Calculated properties

formula, space group, system, theory, result
Li2MgNi3H9, "P-3m1, #164", -, N12-SX, electronic DOS in a window of about ±0.4 eV centered on the Fermi energy 0.109 states/eV per atom
ScHfCoZn, "P4mm, #99", "collinear AFM, moments changing sign from one (100) plane to the next", r²SCAN, electronic DOS in a window of about ±0.4 eV centered on the Fermi energy 0.603 states/eV per atom
La4NbSe2S, "Fmmm, #69", same cell size and shape as La4SbSe2S, vdW-DF2, electronic DOS in a window of about ±0.4 eV centered on the Fermi energy 1.094 states/eV per atom
Cr4ZrSe8, "P-3m1, #164", same cell size and shape as Cr4TiSe8, mBEEF, electronic DOS in a window of about ±0.4 eV centered on the Fermi energy 0.274 states/eV per atom; spin polarization around the Fermi energy 51.17 %; highest spin magnetic moment among all atomic sites 3.049 Bohr magnetons
CrCo2Ni9, "P4/mmm, #123", -, HSE, electronic DOS in a window of about ±0.4 eV centered on the Fermi energy 0.351 states/eV per atom; spin polarization around the Fermi energy -11.69 %; highest spin magnetic moment among all atomic sites 3.116 Bohr magnetons
NTe, "Cmcm, #63", unrelaxed symmetry: Cmcm, r2SCAN+rVV10, electronic DOS in a window of about ±0.4 eV centered on the Fermi energy 0.213 states/eV per atom; polycrystalline shear modulus in the Voigt-Reuss-Hill approximation 21.31 GPa; Young's modulus E in the Hill approximation 54.41 GPa; Hill-averaged Poisson ratio 0.276
Fe2Co2Al3Si, "P4/mmm, #123", "P4/mmm chemical order, 8% hetero-pairs", GGA-PBEsol, electronic DOS in a window of about ±0.4 eV centered on the Fermi energy 0.745 states/eV per atom; spin polarization around the Fermi energy -21.20 %; highest spin magnetic moment among all atomic sites 0.465 Bohr magnetons
TaSn3S2Se6, "P3m1, #156", -, revTPSS, electronic DOS in a window of about ±0.4 eV centered on the Fermi energy 0.218 states/eV per atom
Ti6Cr7, "R-3m, #166", -, GGA-PBEsol, electronic DOS in a window of about ±0.4 eV centered on the Fermi energy 1.063 states/eV per atom
Fe2Cu3Ge, "P63/mmc, #194", -, r2SCAN-L, electronic DOS in a window of about ±0.4 eV centered on the Fermi energy 0.573 states/eV per atom; spin polarization around the Fermi energy -42.93 %; highest spin magnetic moment among all atomic sites 2.760 Bohr magnetons
NbW3S5Te3, P3m1, +1.5% biaxial strain in the (0001) plane, r2SCAN+D3(BJ), electronic DOS in a window of about ±0.4 eV centered on the Fermi energy 0.247 states/eV per atom; E_strain 5.968 meV per atom; ⟨σ∥⟩ (tension positive) 3.207 GPa
HfB12, Fm-3m, -, DFT-LDA, electronic DOS in a window of about ±0.4 eV centered on the Fermi energy 0.097 states/eV per atom
Cr3NiN, "P-4m2, #115", same cell size and shape as Cr3PtN, GGA-PBEsol, electronic DOS in a window of about ±0.4 eV centered on the Fermi energy 1.162 states/eV per atom; highest spin magnetic moment among all atomic sites 1.417 Bohr magnetons
ZrVN2, P3m1, -1% biaxial strain in the (0001) plane, rSCAN, electronic DOS in a window of about ±0.4 eV centered on the Fermi energy 0.594 states/eV per atom
Nb9S8, "P1, #1", -, r²SCAN, electronic DOS in a window of about ±0.4 eV centered on the Fermi energy 0.427 states/eV per atom
Ru4PtNi, "Pm, #6", -, r²SCAN, electronic DOS in a window of about ±0.4 eV centered on the Fermi energy 1.130 states/eV per atom
Sn2Ta2SSe7, "P3m1, #156", +0.8% (0001) biaxial strain, HSE06+D3(BJ), electronic DOS in a window of about ±0.4 eV centered on the Fermi energy 0.270 states/eV per atom
Zr3SnSe6Te2, "P1, #1", P = 1 GPa, r2SCAN+D3(BJ), electronic DOS in a window of about ±0.4 eV centered on the Fermi energy 0.198 states/eV per atom
W5MoN6, P3m1, -2% biaxial strain in the (0001) plane, BEEF-vdW, electronic DOS in a window of about ±0.4 eV centered on the Fermi energy 0.671 states/eV per atom; E_strain 13.88 meV per atom; ⟨σ∥⟩ (tension positive) -9.496 GPa
TaTiSi4, "P2/c, #13", +0.75% (100) biaxial strain, r²SCAN, electronic DOS in a window of about ±0.4 eV centered on the Fermi energy 0.277 states/eV per atom; E_strain 1.859 meV per atom; ⟨σ∥⟩ (tension positive) 2.724 GPa
HfSnS2Te2, "Imma, #74", +1.2% (001) biaxial strain, r²SCAN, electronic DOS in a window of about ±0.4 eV centered on the Fermi energy 0.262 states/eV per atom; E_strain 1.146 meV per atom; ⟨σ∥⟩ (tension positive) 0.574 GPa
Sr7In3O2, "Cmmm, #65", +2% axial strain in the [100] direction, vdW-DF3-opt2, electronic DOS in a window of about ±0.4 eV centered on the Fermi energy 0.494 states/eV per atom
C14 Laves phase TiCr2, -, -1.5% (10-10) biaxial strain, DFT-LDA, electronic DOS in a window of about ±0.4 eV centered on the Fermi energy 0.768 states/eV per atom
Ti6CuRhPt4, "Fmmm, #69", -, HSE, electronic DOS in a window of about ±0.4 eV centered on the Fermi energy 0.794 states/eV per atom